Q: What does PET-OMat-S (machine-learned potential) give for the (101) surface plane of tetragonal GaNb4Sb2 [I4/mcm] (t_film = 8.9 Å)?
A: The γ_surf is 1.53 J/m².

Q: What does TM give for the (110) surface of TiPt2Cu [P4/mmm] (4.6 Å film) (remark: doubtful: it includes the strain energy of another functional's geometry)?
A: The γ_surf is 1.89 J/m².

Task: estimate the MACE-MPA-0 (machine-learned potential) result for the (110) surface plane of cubic CdLi2Sb [Fm-3m] (t_film = 9.5 Å).
Answer: γ_surf 0.40 J/m²

Task: estimate the DFT-PBEsol result for the (100) surface plane of tetragonal Co2ZrP2 [I4/mmm] (t_film = 3.7 Å).
Answer: γ_surf 2.08 J/m²

Task: estimate the DFT-r2SCAN result for the (010) surface of NaHClBr [Cm] (6.6 Å film).
Answer: γ_surf 0.16 J/m²

Q: What does DFT-PBEsol give for the (10-10) surface plane of hexagonal SnCoU [P-62m] (t_film = 12.0 Å)?
A: The γ_surf is 1.57 J/m².

Q: What does SOGGA give for the (11-20) surface plane of trigonal Ni2PdCo3 [P3m1] (t_film = 5.1 Å) (remark: doubtful: it includes the strain energy of another functional's geometry)?
A: The γ_surf is 2.55 J/m².

Task: estimate the DFT-PBEsol result for the (001) surface plane of monoclinic Ga3P2As [C2/m] (t_film = 10.0 Å).
Answer: γ_surf 0.96 J/m²

Q: What does DFT-HSE06 give for the (11-20) surface plane of rhombohedral Hf2MgC [R-3m] (t_film = 4.9 Å) (remark: doubtful: it includes the strain energy of another functional's geometry)?
A: The γ_surf is 2.25 J/m².

Task: estimate the PET-OMat-S (machine-learned potential) result for the (110) surface of VNi [P4/mmm] (5.3 Å film).
Answer: γ_surf 2.68 J/m²

Task: estimate the DFT-PBEsol result for the (311) surface plane of cubic Po [Pm-3m] (t_film = 11.9 Å).
Answer: γ_surf 0.34 J/m²

Task: estimate the DFT-PBEsol result for the (010) surface plane of triclinic NbZr3Hf [P-1] (t_film = 7.0 Å).
Answer: γ_surf 1.69 J/m²

Task: estimate the MACE-MPA-0 (machine-learned potential) result for the (100) surface plane of tetragonal LaSrSi4 [I-4m2] (t_film = 8.7 Å).
Answer: γ_surf 0.85 J/m²

Q: What does r²SCAN+D3(BJ) give for the (11-20) surface plane of rhombohedral InAgSe2 [R3m] (t_film = 6.5 Å)?
A: The γ_surf is 0.40 J/m².

Task: estimate the DFT-PBEsol result for the (11-20) surface plane of hexagonal SnTi4C2Se [P-6m2] (t_film = 8.0 Å).
Answer: γ_surf 2.20 J/m²

Q: What does DFT-r2SCAN give for the (010) surface plane of monoclinic ordered InAs0.2Sb0.8 [Cm] (t_film = 6.8 Å)?
A: The γ_surf is 0.48 J/m².